Relaxed structures from a DFT study of interstitial O at the coincidence interface of Al3Sc(111) with O-terminated α-quartz SiO2(0001)

They can include metastable forms and reference structures, such as a clean host or a free molecule. Learned potentials proposed many of the starting structures, and made any amorphous part.

A slab (Al60O49Sc20Si20, net moment 1.6 μB), relaxed in r2SCAN with the first 24 atoms held:
149
Lattice="8.6688 5.0049 0 -8.6688 5.0049 0 0 0 38.53" pbc="T T F"
Si -1.861 3.516 15.063
Si -6.321 6.066 15.087
Si 2.376 6.011 15.206
Si -1.43 8.113 15.268
O 2.099 2.583 15.479
O -2.145 4.993 15.578
O 1.904 7.372 15.944
O 7.324 4.431 16.205
O -1.459 2.54 16.318
O -6.461 5.19 16.513
O -0.917 7.055 16.489
O 2.559 5.065 16.567
Al 2.22 3.282 17.142
Al -2.137 5.674 17.226
Al 2.312 8.431 17.369
Sc 6.624 5.895 17.591
Al -0.446 3.307 17.721
Sc 0.767 5.935 17.681
Al -0.732 8.459 17.805
Al 0.95 0.931 17.948
Al -3.807 3.241 17.94
Al 5.022 3.236 17.925
Al 3.835 5.717 17.895
Sc -4.898 5.806 17.953
O -3.623 6.89 6.498
O 5.612 6.523 6.592
O 0.321 4.591 6.688
O 1.13 9.075 6.748
O 3.016 3.187 7.559
O 6.408 5.556 7.608
O 1.834 8.017 7.744
Si -4.37 7.159 7.884
O 1.748 2.621 8.003
Si 0.679 3.916 8.088
Si 5.177 6.473 8.149
Si 0.674 9.012 8.298
O 3.816 5.803 8.624
O -4.994 5.879 8.665
O -0.74 8.432 8.75
O -0.552 3.215 8.882
O -3.351 7.87 8.942
O 1.304 5.027 9.099
O -3.139 2.672 9.158
O -7.522 5.139 9.351
Si 2.666 5.578 9.723
Si -2.022 8.302 9.711
Si -6.055 5.65 9.84
Si -1.786 3.174 9.891
O 2.303 6.99 10.437
O -2.106 4.619 10.54
O 6.356 4.72 10.457
O 2.459 1.96 10.776
O -5.456 4.481 10.802
O 3.227 4.533 10.849
O -1.649 7.219 10.863
O -1.448 2.135 11.103
Si 2.854 8.084 11.474
Si 6.972 5.641 11.629
Si -1.725 5.784 11.574
Si 2.835 3.217 11.695
O 8.357 4.975 12.12
O 4.176 7.496 12.187
O -0.291 5.449 12.254
O 1.541 3.553 12.6
O 1.725 8.306 12.621
O 4.068 2.843 12.694
O -2.841 5.86 12.759
O 5.952 5.702 12.912
Si 0.579 9.246 13.228
Si 0.431 4.46 13.298
Si 4.848 6.76 13.435
Si -3.779 6.827 13.635
O -0.648 3.489 14
O -7.426 5.407 14.133
O -0.359 8.246 14.097
O 3.714 5.997 14.337
O -3.177 2.854 14.414
O 1.112 5.4 14.446
O -4.818 5.903 14.5
O -2.872 7.712 14.687
Sc -2.07 4.223 19.995
Al 2.33 6.654 20.023
Sc 0.826 9.112 20.044
Al -0.65 1.693 20.106
Al 0.844 4.217 20.103
Al 6.563 4.192 20.079
Al -0.625 6.665 20.103
Al 2.266 1.637 20.18
Al -4.955 4.17 20.239
Al -3.532 6.698 20.224
Al 5.189 6.651 20.175
Sc 3.682 4.129 20.252
Al -2.068 2.509 22.467
Sc 0.822 2.508 22.488
Al 3.712 2.484 22.541
Al -6.42 4.991 22.503
Al -3.508 4.984 22.505
Al -0.634 5.005 22.46
Al 2.24 5.011 22.502
Al 5.155 5.01 22.532
Al 8.044 5.013 22.474
Sc -2.064 7.524 22.487
Al 0.813 7.499 22.471
Sc 3.695 7.484 22.513
Al 0.812 0.841 24.848
Al -0.627 8.346 24.846
Al -3.52 3.34 24.856
Al -0.628 3.339 24.855
Al 2.251 3.341 24.871
Al 5.153 3.338 24.864
Sc -4.97 5.836 24.872
Al -2.072 5.845 24.854
Sc 0.813 5.844 24.852
Al 3.701 5.842 24.875
Sc 6.596 5.845 24.858
Al 2.255 8.34 24.864
Al -0.636 1.68 27.234
Al 2.253 1.68 27.238
Al -4.97 4.177 27.229
Sc -2.076 4.174 27.186
Sc 3.698 4.181 27.224
Al 6.59 4.184 27.221
Al -3.522 6.678 27.216
Al -0.626 6.665 27.24
Al 5.141 6.68 27.241
Sc 0.804 9.177 27.198
Al 0.804 4.183 27.261
Al 2.241 6.671 27.258
Al -6.424 4.974 29.546
Sc 0.814 2.452 29.648
Al 3.702 2.532 29.584
Al -2.055 2.552 29.583
Al -3.463 5 29.569
Al 5.078 5.03 29.632
Al 8.055 4.991 29.595
Sc -2.124 7.545 29.567
Sc 3.707 7.535 29.628
Al -0.622 5.02 29.678
Al 2.186 5.017 29.729
Al 0.764 7.475 29.675
Al 2.389 3.326 31.931
Sc -4.91 5.764 31.87
Sc 6.616 5.924 31.876
Al 5.083 3.469 32.018
Al 3.61 5.773 31.986
Al -0.652 8.405 31.952
Al 0.852 0.742 32.12
Al 2.038 8.096 32.058
O -6.39 4.765 32.79

A slab (Al60O49Sc20Si20, net moment 1.6 μB), relaxed in r2SCAN with the first 24 atoms held:
149
Lattice="8.6688 5.0049 0 -8.6688 5.0049 0 0 0 38.53" pbc="T T F"
Si -1.861 3.516 15.063
Si -6.321 6.066 15.087
Si 2.376 6.011 15.206
Si -1.43 8.113 15.268
O 2.099 2.583 15.479
O -2.145 4.993 15.578
O 1.904 7.372 15.944
O 7.324 4.431 16.205
O -1.459 2.54 16.318
O -6.461 5.19 16.513
O -0.917 7.055 16.489
O 2.559 5.065 16.567
Al 2.22 3.282 17.142
Al -2.137 5.674 17.226
Al 2.312 8.431 17.369
Sc 6.624 5.895 17.591
Al -0.446 3.307 17.721
Sc 0.767 5.935 17.681
Al -0.732 8.459 17.805
Al 0.95 0.931 17.948
Al -3.807 3.241 17.94
Al 5.022 3.236 17.925
Al 3.835 5.717 17.895
Sc -4.898 5.806 17.953
O -3.633 6.895 6.495
O 5.609 6.524 6.592
O 0.323 4.592 6.687
O 1.135 9.065 6.749
O 3.015 3.192 7.564
O 6.407 5.558 7.607
O 1.836 8.01 7.752
Si -4.371 7.161 7.885
O 1.747 2.622 8
Si 0.678 3.917 8.086
Si 5.176 6.473 8.15
Si 0.675 9.009 8.298
O 3.816 5.803 8.626
O -4.995 5.881 8.666
O -0.741 8.432 8.748
O -0.554 3.216 8.878
O -3.352 7.869 8.945
O 1.303 5.026 9.1
O -3.14 2.672 9.16
O -7.523 5.138 9.349
Si 2.666 5.575 9.724
Si -2.022 8.302 9.711
Si -6.056 5.648 9.839
Si -1.786 3.174 9.89
O 2.302 6.986 10.441
O -2.105 4.62 10.539
O 6.357 4.721 10.456
O 2.457 1.956 10.778
O -5.456 4.477 10.798
O 3.227 4.529 10.847
O -1.649 7.22 10.864
O -1.446 2.136 11.102
Si 2.853 8.082 11.475
Si 6.973 5.642 11.628
Si -1.724 5.784 11.573
Si 2.835 3.214 11.695
O 8.358 4.976 12.12
O 4.176 7.495 12.188
O -0.291 5.448 12.253
O 1.541 3.551 12.6
O 1.726 8.308 12.622
O 4.067 2.841 12.694
O -2.841 5.859 12.759
O 5.953 5.703 12.912
Si 0.579 9.247 13.228
Si 0.431 4.46 13.298
Si 4.848 6.76 13.435
Si -3.778 6.826 13.635
O -0.648 3.489 14
O -7.426 5.408 14.134
O -0.359 8.246 14.097
O 3.715 5.997 14.337
O -3.177 2.854 14.414
O 1.113 5.4 14.445
O -4.818 5.902 14.5
O -2.872 7.712 14.687
Sc -2.069 4.224 19.995
Al 2.332 6.655 20.021
Sc 0.827 9.113 20.045
Al -0.65 1.692 20.105
Al 0.844 4.217 20.102
Al 6.564 4.192 20.078
Al -0.625 6.667 20.102
Al 2.267 1.635 20.18
Al -4.954 4.17 20.239
Al -3.532 6.697 20.224
Al 5.188 6.65 20.172
Sc 3.682 4.128 20.252
Al -2.067 2.507 22.465
Sc 0.823 2.508 22.483
Al 3.713 2.48 22.54
Al -6.417 4.991 22.503
Al -3.506 4.983 22.508
Al -0.632 5.008 22.459
Al 2.241 5.011 22.5
Al 5.155 5.009 22.53
Al 8.046 5.013 22.472
Sc -2.063 7.524 22.486
Al 0.814 7.503 22.472
Sc 3.696 7.483 22.511
Al 0.813 0.841 24.847
Al -0.628 3.342 24.843
Sc 0.816 5.854 24.848
Al -0.623 8.349 24.849
Al -3.518 3.338 24.856
Al 2.251 3.339 24.87
Al 5.153 3.336 24.865
Sc -4.965 5.832 24.877
Al -2.071 5.848 24.855
Al 3.701 5.84 24.873
Sc 6.593 5.84 24.851
Al 2.256 8.342 24.865
Al -0.634 1.68 27.195
Al 2.267 1.67 27.23
Al -4.966 4.181 27.248
Sc -2.075 4.179 27.183
Al 0.804 4.187 27.221
Sc 3.692 4.164 27.23
Al 6.593 4.175 27.219
Al -3.519 6.673 27.237
Al -0.625 6.673 27.24
Al 5.145 6.675 27.223
Sc 0.819 9.187 27.219
Al 2.251 6.675 27.253
Sc 0.796 2.488 29.536
Al -2.06 2.566 29.539
Al 8.028 5.037 29.547
Al 3.699 2.507 29.639
Al -3.477 5.019 29.608
Al 5.085 5.009 29.617
Sc 3.727 7.504 29.608
Sc -2.084 7.551 29.589
Al -6.429 4.969 29.679
Al -0.617 5.025 29.659
Al 2.179 5.012 29.677
Al 0.788 7.467 29.713
Sc 6.586 5.994 31.835
Al 2.305 3.34 31.948
Al 2.173 8.264 31.921
Al -0.541 8.615 31.912
Al 0.818 0.923 32.038
Al 5.145 3.49 31.978
Al 3.578 5.724 31.966
Sc -4.938 5.845 32.035
O 2.191 1.775 32.922

A slab (Al60O49Sc20Si20, net moment 1.6 μB), relaxed in r2SCAN with the first 24 atoms held:
149
Lattice="8.6688 5.0049 0 -8.6688 5.0049 0 0 0 38.53" pbc="T T F"
Si -1.861 3.516 15.063
Si -6.321 6.066 15.087
Si 2.376 6.011 15.206
Si -1.43 8.113 15.268
O 2.099 2.583 15.479
O -2.145 4.993 15.578
O 1.904 7.372 15.944
O 7.324 4.431 16.205
O -1.459 2.54 16.318
O -6.461 5.19 16.513
O -0.917 7.055 16.489
O 2.559 5.065 16.567
Al 2.22 3.282 17.142
Al -2.137 5.674 17.226
Al 2.312 8.431 17.369
Sc 6.624 5.895 17.591
Al -0.446 3.307 17.721
Sc 0.767 5.935 17.681
Al -0.732 8.459 17.805
Al 0.95 0.931 17.948
Al -3.807 3.241 17.94
Al 5.022 3.236 17.925
Al 3.835 5.717 17.895
Sc -4.898 5.806 17.953
O -3.622 6.888 6.498
O 5.613 6.521 6.591
O 0.319 4.588 6.687
O 1.131 9.072 6.747
O 3.016 3.185 7.555
O 6.41 5.556 7.609
O 1.834 8.015 7.745
Si -4.37 7.159 7.884
O 1.749 2.62 8.003
Si 0.68 3.915 8.087
Si 5.179 6.472 8.149
Si 0.674 9.011 8.297
O 3.818 5.802 8.624
O -4.994 5.879 8.666
O -0.74 8.431 8.749
O -0.55 3.215 8.883
O -3.351 7.87 8.942
O 1.305 5.028 9.096
O -3.138 2.672 9.157
O -7.522 5.138 9.35
Si 2.667 5.577 9.722
Si -2.022 8.302 9.71
Si -6.056 5.65 9.839
Si -1.785 3.174 9.891
O 2.304 6.989 10.438
O -2.106 4.619 10.539
O 6.356 4.72 10.456
O 2.458 1.958 10.776
O -5.456 4.48 10.8
O 3.226 4.531 10.847
O -1.65 7.219 10.863
O -1.449 2.135 11.103
Si 2.853 8.083 11.474
Si 6.972 5.641 11.628
Si -1.724 5.784 11.573
Si 2.835 3.216 11.694
O 8.357 4.976 12.12
O 4.176 7.496 12.187
O -0.291 5.449 12.254
O 1.541 3.553 12.599
O 1.725 8.307 12.62
O 4.067 2.843 12.694
O -2.842 5.86 12.759
O 5.951 5.702 12.912
Si 0.579 9.247 13.228
Si 0.431 4.46 13.298
Si 4.848 6.76 13.435
Si -3.779 6.827 13.635
O -0.648 3.489 14
O -7.425 5.407 14.133
O -0.358 8.246 14.097
O 3.714 5.998 14.336
O -3.177 2.853 14.414
O 1.112 5.4 14.446
O -4.817 5.903 14.5
O -2.871 7.712 14.686
Sc -2.07 4.224 19.994
Al 2.331 6.655 20.022
Sc 0.825 9.113 20.046
Al -0.65 1.693 20.105
Al 0.844 4.217 20.101
Al 6.563 4.191 20.078
Al -0.626 6.667 20.102
Al 2.266 1.637 20.179
Al -4.955 4.171 20.24
Al -3.532 6.697 20.223
Al 5.188 6.651 20.173
Sc 3.682 4.128 20.252
Al -2.068 2.509 22.465
Sc 0.822 2.509 22.481
Al 3.712 2.482 22.541
Al -6.419 4.992 22.503
Al -3.508 4.984 22.507
Al -0.635 5.008 22.459
Al 2.24 5.011 22.501
Al 5.155 5.009 22.531
Al 8.046 5.013 22.474
Sc -2.064 7.524 22.486
Al 0.813 7.503 22.474
Sc 3.695 7.484 22.51
Al 0.813 0.838 24.842
Al -0.632 3.344 24.842
Al -0.629 8.348 24.85
Al -3.521 3.338 24.856
Al 2.254 3.341 24.866
Al 5.156 3.337 24.868
Sc -4.967 5.834 24.878
Al 3.703 5.843 24.877
Sc 6.595 5.844 24.851
Al -2.073 5.852 24.858
Sc 0.813 5.85 24.851
Al 2.254 8.342 24.862
Al -0.643 1.674 27.201
Al 2.269 1.667 27.228
Al -4.967 4.173 27.244
Sc -2.076 4.175 27.186
Al 0.802 4.196 27.224
Sc 3.698 4.172 27.231
Al 6.596 4.174 27.219
Al -3.517 6.678 27.233
Al -0.635 6.68 27.243
Al 2.245 6.679 27.248
Al 5.149 6.674 27.234
Sc 0.813 9.182 27.213
Sc 0.789 2.482 29.516
Al 3.687 2.531 29.624
Al -2.064 2.559 29.562
Al -6.402 4.966 29.643
Al -3.484 5.012 29.59
Al 5.096 5.016 29.629
Al 8.052 5.02 29.589
Sc 3.722 7.499 29.614
Sc -2.109 7.562 29.604
Al -0.639 5.036 29.681
Al 2.16 5.027 29.653
Al 0.773 7.477 29.725
Al 2.187 3.403 31.804
Sc 6.593 5.953 31.869
Al 2.15 8.29 31.948
Al 0.932 0.786 31.975
Al 3.589 5.721 31.983
Sc -4.763 5.905 32.024
Al -0.555 8.559 31.957
Al 5.185 3.525 32.285
O -3.785 7.048 33.139

A slab (Al60O49Sc20Si20, net moment 1.6 μB), relaxed in r2SCAN with the first 24 atoms held:
149
Lattice="8.6688 5.0049 0 -8.6688 5.0049 0 0 0 38.53" pbc="T T F"
Si -1.861 3.516 15.063
Si -6.321 6.066 15.087
Si 2.376 6.011 15.206
Si -1.43 8.113 15.268
O 2.099 2.583 15.479
O -2.145 4.993 15.578
O 1.904 7.372 15.944
O 7.324 4.431 16.205
O -1.459 2.54 16.318
O -6.461 5.19 16.513
O -0.917 7.055 16.489
O 2.559 5.065 16.567
Al 2.22 3.282 17.142
Al -2.137 5.674 17.226
Al 2.312 8.431 17.369
Sc 6.624 5.895 17.591
Al -0.446 3.307 17.721
Sc 0.767 5.935 17.681
Al -0.732 8.459 17.805
Al 0.95 0.931 17.948
Al -3.807 3.241 17.94
Al 5.022 3.236 17.925
Al 3.835 5.717 17.895
Sc -4.898 5.806 17.953
O -3.62 6.886 6.499
O 5.614 6.52 6.59
O 0.32 4.586 6.686
O 1.129 9.077 6.746
O 3.018 3.185 7.554
O 6.413 5.556 7.607
O 1.834 8.019 7.742
Si -4.368 7.158 7.883
O 1.751 2.622 8.002
Si 0.682 3.917 8.086
Si 5.182 6.472 8.147
Si 0.675 9.013 8.296
O 3.821 5.803 8.625
O -4.993 5.88 8.666
O -0.738 8.432 8.749
O -0.546 3.216 8.886
O -3.35 7.87 8.941
O 1.308 5.03 9.094
O -3.135 2.673 9.155
O -7.522 5.139 9.35
Si 2.669 5.579 9.721
Si -2.021 8.303 9.71
Si -6.055 5.651 9.84
Si -1.783 3.175 9.891
O 2.306 6.991 10.435
O -2.105 4.62 10.539
O 6.357 4.721 10.455
O 2.458 1.96 10.775
O -5.456 4.482 10.802
O 3.226 4.533 10.848
O -1.649 7.22 10.863
O -1.449 2.136 11.103
Si 2.854 8.084 11.473
Si 6.972 5.642 11.628
Si -1.724 5.785 11.573
Si 2.835 3.218 11.694
O 8.357 4.976 12.121
O 4.176 7.497 12.188
O -0.291 5.45 12.254
O 1.541 3.553 12.599
O 1.724 8.306 12.618
O 4.067 2.843 12.694
O -2.842 5.861 12.758
O 5.951 5.702 12.911
Si 0.579 9.246 13.227
Si 0.431 4.461 13.299
Si 4.848 6.761 13.435
Si -3.779 6.828 13.635
O -0.648 3.489 14
O -7.425 5.407 14.133
O -0.358 8.246 14.097
O 3.714 5.998 14.336
O -3.177 2.853 14.414
O 1.112 5.399 14.447
O -4.817 5.903 14.5
O -2.872 7.712 14.687
Sc -2.069 4.223 19.995
Al 2.329 6.652 20.022
Sc 0.825 9.111 20.045
Al -0.649 1.693 20.106
Al 0.844 4.214 20.104
Al 6.563 4.192 20.078
Al -0.627 6.664 20.102
Al 2.266 1.637 20.183
Al -4.955 4.17 20.237
Al -3.532 6.698 20.224
Al 5.189 6.65 20.171
Sc 3.682 4.129 20.253
Al -2.068 2.509 22.462
Sc 0.821 2.507 22.495
Al 3.71 2.483 22.544
Al -6.419 4.99 22.503
Al -3.509 4.985 22.501
Al -0.634 5.007 22.461
Al 2.235 5.009 22.504
Al 5.152 5.011 22.532
Al 8.047 5.012 22.474
Sc -2.064 7.528 22.487
Al 0.81 7.5 22.48
Sc 3.691 7.48 22.503
Al 0.819 0.832 24.847
Al -3.527 3.339 24.829
Sc 6.601 5.846 24.849
Al -2.075 5.858 24.838
Al -0.621 3.332 24.851
Al 2.249 3.332 24.892
Al 5.153 3.341 24.87
Sc -4.97 5.838 24.877
Sc 0.803 5.831 24.87
Al 3.692 5.827 24.865
Al -0.625 8.343 24.856
Al 2.251 8.331 24.858
Sc -2.095 4.199 27.137
Al -0.598 1.688 27.219
Al -4.98 4.186 27.21
Al 6.612 4.187 27.234
Al -3.51 6.701 27.22
Al -0.637 6.677 27.239
Al 5.105 6.678 27.155
Sc 0.83 9.165 27.223
Al 2.253 1.684 27.264
Al 0.788 4.176 27.342
Sc 3.7 4.184 27.257
Al 2.231 6.648 27.253
Al -2.114 2.556 29.344
Al -3.499 5.021 29.501
Al 8.076 4.983 29.545
Sc 3.708 7.524 29.536
Al 3.759 2.546 29.605
Al -6.389 4.949 29.647
Al 5.187 5.084 29.648
Sc -2.077 7.514 29.606
Sc 0.835 2.444 29.759
Al 2.228 5.013 29.805
Al 0.78 7.426 29.759
Al -0.706 4.909 29.862
O -0.991 3.186 30.716
Sc -1.732 1.384 31.729
Sc -4.737 5.84 31.858
Al 2.235 8.284 31.937
Al -0.564 8.594 31.931
Al 2.65 3.352 32.001
Al 5.327 3.653 32.039
Al 3.809 5.895 31.957
Al 1.094 0.673 32.159

A slab (Al60O49Sc20Si20, net moment 1.6 μB), relaxed in r2SCAN with the first 24 atoms held:
149
Lattice="8.6688 5.0049 0 -8.6688 5.0049 0 0 0 38.53" pbc="T T F"
Si -1.861 3.516 15.063
Si -6.321 6.066 15.087
Si 2.376 6.011 15.206
Si -1.43 8.113 15.268
O 2.099 2.583 15.479
O -2.145 4.993 15.578
O 1.904 7.372 15.944
O 7.324 4.431 16.205
O -1.459 2.54 16.318
O -6.461 5.19 16.513
O -0.917 7.055 16.489
O 2.559 5.065 16.567
Al 2.22 3.282 17.142
Al -2.137 5.674 17.226
Al 2.312 8.431 17.369
Sc 6.624 5.895 17.591
Al -0.446 3.307 17.721
Sc 0.767 5.935 17.681
Al -0.732 8.459 17.805
Al 0.95 0.931 17.948
Al -3.807 3.241 17.94
Al 5.022 3.236 17.925
Al 3.835 5.717 17.895
Sc -4.898 5.806 17.953
O -3.62 6.888 6.5
O 5.616 6.52 6.591
O 0.321 4.587 6.686
O 1.128 9.073 6.746
O 3.017 3.184 7.553
O 6.412 5.555 7.609
O 1.833 8.016 7.744
Si -4.369 7.158 7.884
O 1.75 2.62 8.002
Si 0.681 3.916 8.086
Si 5.18 6.473 8.148
Si 0.673 9.012 8.297
O 3.819 5.803 8.624
O -4.994 5.879 8.666
O -0.74 8.431 8.75
O -0.548 3.216 8.884
O -3.352 7.87 8.943
O 1.307 5.028 9.095
O -3.137 2.673 9.156
O -7.523 5.139 9.35
Si 2.668 5.578 9.721
Si -2.023 8.303 9.711
Si -6.056 5.651 9.839
Si -1.784 3.175 9.89
O 2.305 6.99 10.436
O -2.105 4.62 10.539
O 6.356 4.721 10.455
O 2.457 1.96 10.775
O -5.457 4.482 10.801
O 3.227 4.532 10.848
O -1.65 7.22 10.864
O -1.449 2.136 11.103
Si 2.853 8.084 11.473
Si 6.972 5.642 11.628
Si -1.724 5.785 11.573
Si 2.835 3.217 11.694
O 8.357 4.977 12.121
O 4.175 7.497 12.188
O -0.291 5.449 12.253
O 1.542 3.553 12.6
O 1.724 8.306 12.618
O 4.067 2.842 12.693
O -2.841 5.86 12.759
O 5.951 5.703 12.911
Si 0.579 9.247 13.227
Si 0.431 4.461 13.298
Si 4.847 6.761 13.435
Si -3.778 6.827 13.635
O -0.648 3.489 14
O -7.425 5.407 14.133
O -0.358 8.246 14.097
O 3.714 5.998 14.336
O -3.177 2.853 14.414
O 1.112 5.4 14.446
O -4.817 5.903 14.5
O -2.872 7.712 14.687
Sc -2.068 4.223 19.995
Al 2.331 6.654 20.023
Sc 0.825 9.113 20.046
Al -0.652 1.692 20.104
Al 0.844 4.216 20.101
Al 6.563 4.192 20.079
Al -0.626 6.667 20.101
Al 2.267 1.635 20.18
Al -4.954 4.169 20.24
Al -3.532 6.697 20.224
Al 5.187 6.652 20.174
Sc 3.682 4.127 20.251
Al -2.07 2.508 22.467
Sc 0.821 2.509 22.481
Al 3.712 2.481 22.54
Al -6.418 4.991 22.504
Al -3.508 4.983 22.506
Al -0.634 5.007 22.457
Al 2.24 5.01 22.5
Al 5.156 5.01 22.531
Al 8.046 5.013 22.474
Sc -2.063 7.524 22.485
Al 0.814 7.502 22.473
Sc 3.694 7.483 22.518
Al 0.813 0.837 24.843
Al -0.63 3.34 24.849
Sc 0.813 5.847 24.844
Al -0.623 8.346 24.848
Al -3.528 3.334 24.864
Al 2.25 3.34 24.868
Al 5.153 3.338 24.862
Sc -4.967 5.832 24.872
Al -2.073 5.847 24.853
Al 3.699 5.845 24.882
Sc 6.594 5.845 24.853
Al 2.259 8.335 24.873
Al -0.638 1.677 27.215
Al 2.262 1.671 27.229
Al -4.973 4.163 27.25
Sc -2.076 4.178 27.185
Al 0.806 4.193 27.241
Sc 3.698 4.168 27.226
Al 6.595 4.181 27.214
Al -3.523 6.674 27.213
Al -0.62 6.669 27.236
Al 5.133 6.68 27.248
Sc 0.809 9.184 27.214
Al 2.258 6.678 27.264
Sc 0.805 2.465 29.573
Al 3.701 2.542 29.593
Al -2.06 2.557 29.574
Al -6.421 4.971 29.62
Al -3.477 5.003 29.576
Al 5.103 5.024 29.622
Al 8.06 5 29.587
Sc -2.121 7.537 29.565
Al -0.631 5.011 29.671
Al 2.16 4.995 29.697
Al 0.749 7.446 29.697
Sc 3.711 7.52 29.753
Al 2.359 3.274 31.943
Al 3.615 5.6 31.926
Sc -4.847 5.835 31.86
Sc 6.641 5.959 31.857
Al 2.003 8.408 31.929
Al -0.642 8.472 31.934
Al 0.9 0.802 32.079
Al 5.155 3.441 32.072
O 3.415 7.352 32.095

A slab (Al60O49Sc20Si20, net moment 1.6 μB), relaxed in r2SCAN with the first 24 atoms held:
149
Lattice="8.6688 5.0049 0 -8.6688 5.0049 0 0 0 38.53" pbc="T T F"
Si -1.861 3.516 15.063
Si -6.321 6.066 15.087
Si 2.376 6.011 15.206
Si -1.43 8.113 15.268
O 2.099 2.583 15.479
O -2.145 4.993 15.578
O 1.904 7.372 15.944
O 7.324 4.431 16.205
O -1.459 2.54 16.318
O -6.461 5.19 16.513
O -0.917 7.055 16.489
O 2.559 5.065 16.567
Al 2.22 3.282 17.142
Al -2.137 5.674 17.226
Al 2.312 8.431 17.369
Sc 6.624 5.895 17.591
Al -0.446 3.307 17.721
Sc 0.767 5.935 17.681
Al -0.732 8.459 17.805
Al 0.95 0.931 17.948
Al -3.807 3.241 17.94
Al 5.022 3.236 17.925
Al 3.835 5.717 17.895
Sc -4.898 5.806 17.953
O -3.624 6.889 6.498
O 5.613 6.523 6.591
O 0.317 4.589 6.688
O 1.131 9.074 6.747
O 3.015 3.185 7.555
O 6.41 5.557 7.608
O 1.835 8.016 7.744
Si -4.37 7.159 7.883
O 1.749 2.621 8.004
Si 0.679 3.916 8.087
Si 5.178 6.473 8.148
Si 0.675 9.012 8.296
O 3.818 5.802 8.623
O -4.994 5.88 8.665
O -0.74 8.433 8.748
O -0.55 3.215 8.883
O -3.35 7.87 8.941
O 1.305 5.029 9.095
O -3.139 2.672 9.157
O -7.522 5.138 9.35
Si 2.667 5.578 9.721
Si -2.022 8.303 9.709
Si -6.055 5.65 9.84
Si -1.786 3.174 9.89
O 2.304 6.989 10.437
O -2.106 4.619 10.539
O 6.356 4.72 10.455
O 2.459 1.958 10.777
O -5.456 4.48 10.8
O 3.226 4.532 10.847
O -1.649 7.219 10.861
O -1.449 2.135 11.103
Si 2.853 8.083 11.473
Si 6.972 5.641 11.628
Si -1.725 5.785 11.573
Si 2.835 3.217 11.694
O 8.357 4.976 12.121
O 4.176 7.496 12.188
O -0.292 5.45 12.254
O 1.54 3.553 12.598
O 1.724 8.306 12.619
O 4.066 2.844 12.695
O -2.842 5.861 12.758
O 5.951 5.702 12.912
Si 0.579 9.247 13.227
Si 0.431 4.461 13.298
Si 4.848 6.761 13.435
Si -3.779 6.828 13.635
O -0.648 3.489 14
O -7.425 5.407 14.133
O -0.358 8.246 14.097
O 3.714 5.998 14.336
O -3.177 2.853 14.414
O 1.112 5.399 14.446
O -4.817 5.903 14.5
O -2.872 7.712 14.687
Sc -2.069 4.222 19.994
Al 2.33 6.653 20.022
Sc 0.827 9.113 20.046
Al -0.65 1.691 20.105
Al 0.845 4.216 20.101
Al 6.564 4.191 20.079
Al -0.625 6.667 20.103
Al 2.267 1.636 20.18
Al -4.954 4.17 20.239
Al 5.189 6.649 20.174
Al -3.531 6.698 20.224
Sc 3.683 4.128 20.251
Al -2.067 2.505 22.465
Sc 0.823 2.509 22.484
Al 3.713 2.483 22.541
Al -6.419 4.99 22.503
Al -3.507 4.984 22.504
Al -0.633 5.009 22.459
Al 2.24 5.011 22.5
Al 5.156 5.009 22.532
Al 8.046 5.011 22.477
Sc -2.063 7.524 22.492
Al 0.812 7.504 22.476
Sc 3.695 7.483 22.508
Al 0.813 0.834 24.849
Al -3.522 3.337 24.847
Al -0.624 3.336 24.848
Sc 0.814 5.844 24.849
Al 2.255 3.338 24.87
Al 5.161 3.335 24.875
Sc -4.97 5.836 24.87
Al 3.703 5.838 24.873
Sc 6.597 5.84 24.858
Al -2.071 5.854 24.852
Al -0.627 8.344 24.86
Al 2.249 8.339 24.864
Al -0.634 1.671 27.225
Al 2.259 1.673 27.24
Al -4.971 4.182 27.224
Sc -2.078 4.178 27.156
Al 0.804 4.187 27.25
Sc 3.698 4.179 27.23
Al -3.512 6.689 27.222
Al -0.636 6.675 27.249
Al 5.149 6.673 27.223
Sc 0.814 9.178 27.231
Al 6.6 4.165 27.256
Al 2.239 6.666 27.255
Al -2.056 2.582 29.521
Al -3.487 4.992 29.522
Sc 0.811 2.467 29.605
Al 3.704 2.53 29.585
Al -6.428 4.958 29.629
Al -0.603 5.005 29.628
Al 8.03 5.01 29.639
Sc 3.717 7.533 29.586
Al 2.205 4.998 29.724
Al 5.109 5.047 29.65
Sc -2.12 7.494 29.722
Al 0.778 7.467 29.747
Sc -4.802 5.793 31.842
Al 2.492 3.289 31.939
Sc 6.603 6.177 31.889
O -2.155 7.481 31.936
Al 3.561 5.856 31.964
Al 2.122 8.342 31.959
Al -0.674 8.541 32.01
Al 0.914 0.791 32.059
Al 5.153 3.65 32.09
